Computed values

- near-interface Si dangling bond (back bonds: 2 Si, 1 O) in HfSiO<sub>4</sub> on Si(001), 0.7 Å into the Si from interface 1, the upper (001) face of Si against HfSiO4, total charge 0, reaction: Si-H + H′2 → Si-H′ + HH′: RPBE (remark: one path at one site in one model; the same calculation in HSE06 missed its lab check) ΔE<sub>IS</sub> relative to a lone neutral passivated DB and H<sub>2</sub> gas 0.52 eV, energy of the transition state with respect to a lone neutral passivated site and a free H<sub>2</sub> molecule 2.54 eV
- vacuum-separated Hf<sub>0.5</sub>Zr<sub>0.5</sub>O<sub>2</sub> (001) slab containing 6 cation planes and constructed from the non-centrosymmetric orthorhombic structure (space group Pca2_1), polar axis c, Hf and Zr in alternate planes, 1×2 cell, with 2 × (OH⁻ added on the positive face and H⁺ added on the negative face), doped with 1 Ta for Hf and 1 N for O per 53 Å² cell, dopants in the outermost cation layer at the polarization's positive face: r2SCAN+rVV10 (remark: not checked against measurements; includes a lasting rearrangement of the host; sensitive to the arrangement of H; the k-mesh can miss a band edge) ionization potential (IP) on the positive-polarization side 6.45 eV, ionization energy of the negative polar surface 5.94 eV, χ (P⁺ surface) 2.52 eV, χ (P⁻ surface) 2.00 eV, theoretical energy gap (counting any surface states) 3.94 eV
- amorphous In-Ga-Zn-O (In:Ga:Zn = 4:1:1), O atom (bonded to 2 In and 1 Zn at 1.98 to 2.13 Å), defect-free, quenched sample 5: r²SCAN (remark: such values missed their lab check; a learned potential made the glass) nuclear quadrupole coupling constant C_Q of ¹⁷O 2.98 MHz, quadrupolar asymmetry 0.77
- Si substituting for Al at the coincidence interface of NiAl(110) with N-terminated wurtzite AlN(000-1), one solute atom per 0.93 nm², matched at 8:11 surface cells, rotated by 12.4°, AlN strained by 3.7% and -2.7%: r²SCAN (remark: not checked against measurements; an idealized interface, with no sites tried inside the AlN) solute segregation energy to the energetically preferred site from a substitutional site in bulk NiAl (negative if bound) -0.37 eV
- IGZO in P2/m, no. 10, Zn<sub>Ga</sub>–N<sub>O</sub> complex, with its cations ordered, on the O site with 1 Ga + 3 In neighbours at a mean 2.15 Å, net spin 1 μB at charge +3 and 2 μB at charge +2, in a metastable form at charge +2: HISS (remark: it has rearranged away from the named sites; an unsure charge correction; from an extrapolated curve; such values missed their lab check) reorganisation energy λ for q = +2, starting at the q = +3 equilibrium geometry 1.02 eV, Huang–Rhys factor on the q = +2 potential energy surface, starting from the q = +3 structure 41
- rhombohedral perovskite lanthanum aluminate, Va<sub>La</sub>–Hf<sub>Al</sub> complex, charge -2, atom: O with 1 Al at 1.81 Å, 1 Hf at 1.97 Å and 3 La at 2.71 to 2.78 Å, 2.0 Å from the defect: r2SCAN ΔSCF (remark: such values missed their lab check) O 1s core-level shift relative to the perfect crystal -0.16 eV, O 1s initial-state CLS vs. defect-free bulk -0.13 eV, final-state term of the O 1s CLS (referenced to the defect-free bulk) -0.03 eV
- gallium nitride, Sn<sub>Ga</sub>–Fe<sub>Ga</sub> complex, charge +1, spin 5/2, about Cs symmetry, nucleus: Ga with 4 N at 1.95 Å, 3.18 Å from the atom with the most spin: DD-PBE0 on HSE06 geometries ⁶⁹Ga quadrupolar coupling constant C<sub>Q</sub> 2.18 MHz, Voronoi atomic spin population ρ 0.011 electrons
- monoclinic zirconia in P2<sub>1</sub>/c, no. 14, C<sub>O</sub>–C<sub>O</sub> complex, charge -1, spin 1/2, on the O site with 4 Zr at a mean 2.21 Å and the O site with 3 Zr at a mean 2.09 Å, about C1 symmetry, nucleus: Zr with 5 O at 2.04 to 2.51 Å and 2 C at 2.14 to 2.18 Å, 2.18 Å from the atom with the most spin: DD-PBE0 on HSE06 geometries (remark: hardly checked against measurements for such a metal; this charge is never the stable one; much of the isotropic part may be the PAW potential's error; the isotropic part is numerically unsure by about 3 MHz; the orbital term is left out, and may be large; the isotropic part lacks core polarization) isotropic component of the ⁹¹Zr hyperfine tensor 9.32 MHz
- amorphous indium-gallium oxide (2:1 In:Ga), O atom (bonded to 3 In and 1 Ga; 3.73 Å from the defect) at interstitial H (charge +1; as a hydroxyl; nearest metals In at 2.5 Å, In at 2.7 Å, Ga at 2.7 Å, In at 2.7 Å and In at 2.9 Å): r²SCAN (remark: such values missed their lab check; a learned potential made the glass) nuclear quadrupole coupling constant C_Q of ¹⁷O 2.67 MHz, quadrupolar asymmetry 0.48
- α-cristobalite SiO2(101) with 4.9 single silanols per nm², loss peak (mostly the antisymmetric deformation of CH3 bonded to Si) in the infrared difference spectrum (after less before, reacting groups only, field normal to the surface, 20 cm-1 line width) of the step O-SiMe3* + WF6 → O-WF5* + SiMe3F (earlier: SiMe3(NMe2) binds at O-H and loses NMe2 as HNMe2), 1.6 nm² cell: r2SCAN+rVV10 (remark: such values missed their lab check in r2SCAN+rVV10; the product may have lower forms) vibrational frequency in the harmonic approximation 1464 cm⁻¹
- wurtzite beryllium oxide, Au<sub>i</sub> defect: r²SCAN Bader charge on Au for defect charge state q = +4 1.35 e, Bader charge on Au for defect charge state q = +3 1.09 e, Bader charge on Au for defect charge state q = +2 0.75 e, Bader charge on Au for defect charge state q = +1 0.23 e
- disilicon dinitride oxide in Cmc2<sub>1</sub>, no. 36, Cu<sub>Si</sub> defect, charge -3, atom: O with 1 Si at 1.55 Å and 1 Cu at 2.03 Å, 2.0 Å from the defect: PBEsol ΔSCF on r2SCAN geometries (remark: such values missed their lab check) O 1s core-level shift relative to the perfect crystal -4.70 eV
- monoclinic HfO2 in P21/c, Mg on Hf's site next to W on Hf's site, in its lowest form at each charge: HSE (remark: the supercell may bias an open shell's anisotropy; not checked against measurements) strain derivative of the defect formation energy, dE_f/dε, for biaxial tension in the (001) plane, q = -1, E<sub>F</sub> at the VBM 75 meV/%, strain sensitivity of the charged-state formation energy at the VBM, q = -1, uniaxial tensile stress along [100], signed per unit tensile strain -8 meV/%
- β-ZrF<sub>4</sub>(100) bearing one additional ZrF<sub>4</sub> unit, ligand transfer F* + TiCl4 → Cl* + TiFCl3, which hands Cl to the added Zr atom (originally bonded to 6 F; already with 2 Cl in place of as many F), 1.54 nm² cell: HSE06-D3(BJ)//r2SCAN+rVV10 (remark: not checked against measurements; other bonds change too) energy change of reaction, separated reactants to products after desorption 0.11 eV, E<sub>des</sub> of the gaseous product 0.47 eV
- single Ar atom inserted into amorphous Ti<sub>37</sub>Al<sub>27</sub>C<sub>36</sub>, in one cell, at the highest saddle of the easiest endless path, with nearby atoms Ti 2.30, C 2.48, Al 2.56, Ti 2.63 Å away: r²SCAN (remark: a learned potential made the glass; no mode is imaginary here, as the unstable one also moves the host) ν<sub>min</sub> of the three Ar modes (host fixed) 144 cm⁻¹, intermediate of the three vibrational eigenfrequencies of the Ar atom in a static host 190 cm⁻¹, vibrational frequency ν<sub>max</sub> of Ar (highest of 3 modes, fixed host) 340 cm⁻¹
- near-interface C–H complex (C on the Si site) in Si<sub>3</sub>N<sub>4</sub>/Si(001), 3.8 Å into the Si from interface 1: HSE (remark: one site in one model; this method missed its lab check) isotropic Si-29 hyperfine coupling constant of the atom with the largest spin density, charge state 0 -672.1 MHz
- germanium, Pd<sub>Ge</sub> defect, at the measured lattice, charge 0: r²SCAN (remark: such values missed their lab check; the ground state's spin is unsure; one k-point can split like atoms by about 0.3 eV) initial-state Ge 2p core-level shift (CLS, binding-energy scale) from pristine bulk for one atom in the shell 3.9 Å from the defect center, higher in value of the shell's 2 site classes 0.02 eV, initial-state Ge 2p core-level binding-energy shift relative to the perfect crystal, averaged over 2 atoms 4.0 Å from the defect center 0.03 eV, initial-state ΔBE(Ge 2p) w.r.t. perfect crystal (one atom at r = 4.1 Å from defect center, 3rd highest value of 3 site types at this r) -0.28 eV, Ge 2p binding-energy shift from the defect-free crystal in the initial-state approximation (average of 2 atoms 4.1 Å from the defect center, 2nd highest shift of 3 distinct groups at that distance) -0.11 eV, initial-state Ge 2p ΔBE referenced to the defect-free host (1 atom, distance to defect center 4.1 Å, algebraic maximum over 3 nonequivalent sites at that distance) 0.02 eV, Ge 2p E<sub>B</sub>(defective) − E<sub>B</sub>(pristine) in the initial-state picture for an atom 4.2 Å from the defect centre -0.24 eV
- amorphous In-Ga-Zn-O (In:Ga:Zn = 2:3:1), O atom (bonded to 2 In and 2 Ga; to 1 In and 2 Ga without the defect; 3.79 Å from the defect) at an O vacancy holding one H (charge -1; as H on metal; the missing O was bonded to 1 In and 2 Ga; nearest metals Ga at 1.7 Å, In at 1.8 Å, Ga at 2.1 Å, Ga at 3.0 Å and Ga at 3.5 Å): r²SCAN (remark: not checked against measurements; a learned potential made the glass; the structure isn't a minimum in HSE06; metals trap two of the electrons, and in HSE06 such forms are almost never as stable as charge +1; includes a lasting rearrangement of the glass; without the cell's charged background, about 0.2 eV higher per unit of positive charge; with the core hole its sign may differ) initial-state ΔBE(O 1s) vs. the O mean in the defect-free film 0.25 eV, O 1s binding energy shift in the initial-state approximation, relative to the same atom without the defect 0.39 eV
- single interstitial Rh atom in a-GeSe<sub>2</sub>, charge +1, Fermi level at mid-gap, mean over cells' lowest sites: HSE06 on r2SCAN geometries (remark: not checked against measurements; a learned potential made the glass; the guest binds to a flaw of the glass in some cells) solution energy referenced to the isolated Rh atom -5.54 eV
- gaseous LaH(NMe2)2, name: bis(dimethylamido)hydridolanthanum: binary-encounter-Bethe (BEB) theory on G0W0 levels//ωB97X-D3(BJ) (remark: not checked against measurements) peak electron-impact TICS 25.0 Å², electron energy at the peak of the ionisation cross section 68 eV
- alpha-bismuth telluride, Ag<sub>i</sub> defect: r2SCAN+rVV10 with HSE06 band edges (remark: a lower state may be missing; this method missed its lab check) upper limit of the stable charge-state range 1 e, lowest thermodynamically stable charge state 0.00 e
- vacuum-separated Hf<sub>0.5</sub>Zr<sub>0.5</sub>O<sub>2</sub> (011) slab containing 8 cation planes and constructed from the non-centrosymmetric orthorhombic structure (space group Pca2_1), polar axis c, Hf and Zr in alternate planes, at -3% biaxial strain, with 1 × (OH⁻ added on the positive face and H⁺ added on the negative face) per 35 Å² cell: HSE06 on r2SCAN+rVV10 geometries (remark: not checked against measurements; it may have no barrier to the lower form; only metastable) γ<sub>surf</sub> (mean of both faces, relative to the equally strained crystal and free H2O at 0 K) 1.02 J/m^2, energy relative to bulk monoclinic (P21/c) at zero strain and molecular H<sub>2</sub>O at 0 K 423.6 meV per cation
- single H atom inserted into amorphous W<sub>64</sub>B<sub>20</sub>N<sub>16</sub>, in one cell, at the most stable site, with nearby atoms W 1.83, W 1.85, W 1.89 Å away: r²SCAN (remark: a learned potential made the glass) ν<sub>min</sub> of the three H modes (host fixed) 1086 cm⁻¹, intermediate of the three vibrational eigenfrequencies of the H atom in a static host 1308 cm⁻¹, vibrational frequency ν<sub>max</sub> of H (highest of 3 modes, fixed host) 1574 cm⁻¹
- net deposition reaction 5TiI<sub>4</sub>(g) + 23SiH<sub>3</sub>N(CH<sub>3</sub>)<sub>2</sub>(g) = Ti<sub>5</sub>Si<sub>3</sub>(s) + 23CH<sub>3</sub>NCH<sub>2</sub>(g) + 20SiH<sub>3</sub>I(g) + 16H<sub>2</sub>(g): CCSD(T) with measured sublimation enthalpies and rev-vdW-DF2's formation energy of the solid reaction enthalpy ΔH at T = 298 K 31.79 eV
- surface reaction AlH(CH<sub>3</sub>)<sub>2</sub>(ad) → AlH(CH<sub>3</sub>)(ad) + CH<sub>3</sub>(ad) on Al-terminated Al<sub>3</sub>Ta(110) after deposition of 17.2 Al atoms/nm², 1.4 nm² cell: harmonic transition-state theory on RPBE//rev-vdW-DF2 (remark: the surface itself rearranges; the barrier may be too high, as the path starts above the reactants' lowest state) log₁₀(k_−1/s⁻¹), reverse step, per site with θ = 1 for each reacting adsorbate, T = 300 °C 9.8
- titanium silicon carbide in P6<sub>3</sub>/mmc, no. 194, V_Si–O complex, O next to 3 Ti: r²SCAN shortest oxygen-titanium distance 1.97 angstrom, distance from O to the nearest ideal Si lattice site (vacant) 0.96 angstrom
- TaN(111) (B1, N-terminated)/Cu(111) (A1) heterojunction, listed from the bottom up, matched at 9:13 surface cells, strained by up to 1.2%, each crystal's close-packed rows turned from the last one's by 14°: PBEsol + Landauer transport (remark: the same calculation in r2SCAN missed its lab check on sharp joins of pure metals; an idealized interface; a form of nearly equal energy has another resistance; a layer is distorted or partly rebuilt; this functional has a lower form) specific resistance (resistance × area) 3.29 fΩ m², mean electron reflection probability for incidence from the upper Cu 77.7 %, ballistic Landauer conductance per unit area 0.2480 ×10¹⁵ S/m²
- amorphous In-Ga oxide (In:Ga = 1:2), Ga atom (neighbours O at 1.79, 1.81, 1.85 and 1.86 Å; nearest metal Ga at 3.16 Å; 2.74 Å from the defect) at an O vacancy holding one H (charge 0; as H on metal; the missing O was bonded to 3 Ga; nearest metals Ga at 1.6 Å, Ga at 2.2 Å, Ga at 2.6 Å, Ga at 2.8 Å and Ga at 3.1 Å): LAK on r2SCAN geometries (remark: not checked against measurements; a learned potential made the glass; the isotropic part lacks core polarization; this form is never the stable one in HSE06) isotropic component of the ⁶⁹Ga hyperfine coupling tensor -25.4 MHz, smallest-magnitude principal component of the ⁶⁹Ga HFC tensor -24.7 MHz, ⁶⁹Ga hyperfine principal value (intermediate in magnitude) -25.2 MHz, principal ⁶⁹Ga HFCC (largest in magnitude) -26.5 MHz
- silicon, Zn<sub>Si</sub>–Se<sub>Si</sub> complex, charge +1, spin 1/2, about Cs symmetry, nucleus: Si with 4 Si at 2.35 to 2.36 Å, 3.8 Å from the atom with the most spin, mean of 2 alike, the lower in isotropic coupling's size of 2 such: PBEsol on HSE06 geometries (remark: probably depends on the cell's size; the isotropic part lacks core polarization) ²⁹Si isotropic hyperfine coupling constant -3.02 MHz, b(²⁹Si) (A∥ = a + 2b) -1.89 MHz
- CeO2 in Fm-3m, (311) surface, fluorite-type structure, 16.4 Å slab, relaxed in the 1×1 cell, cut between atomic planes 0.82 Å apart, with O outermost on both sides, for the O atom 2.44 Å below the outermost atom: r²SCAN (remark: the clean faces are a reconstruction, which may need heat to form) outward relaxation relative to the bulk-terminated position -0.15 angstrom, in-plane shift Δr<sub>∥</sub> from the bulk lattice site 0.10 angstrom, partial charge from Bader analysis -1.16 e, shortest oxygen-cerium distance 2.213 angstrom
- bixbyite indium oxide in Ia-3, no. 206, O<sub>i</sub>–H<sub>i</sub> complex, net spin 1 μB at charge 0 and 0 μB at charge -1: DD-r2SCAN (remark: one charge is never the lowest (negative U); the host also self-traps holes; such values missed their lab check) full width at half maximum of the emission band at 0 K for hole capture at charge -1 0.42 eV
- diffusion of the pair of substitutional As and a vacancy on Si sites along the (211) twin boundary in C11b MoSi2: r²SCAN (remark: not checked against measurements) segregation energy relative to the same defect in bulk MoSi<sub>2</sub> (negative = favourable) -0.86 eV